compound	system	functional	remark	binding energy of the Mo 3d5/2 photoemission line (zero at the Fermi level, calibrated using one measured line) [eV]	XPS chemical shift of Mo 3d5/2 from the substrate component [eV]
Mo(110) with half a monolayer of O adsorbed at three-fold hollows in a (2×1) pattern	surface Mo atom (bonded to 2 O and 10 Mo, and to O of the adsorbate; 1.1 Å below the adsorbate-free surface's top heavy atom) beside intact adsorbed tBuCOOH, coverage 0.89 per nm²	RPBE ΔSCF on r2SCAN+rVV10 geometries	its lab check passed, but had no case like this	228.34	0.44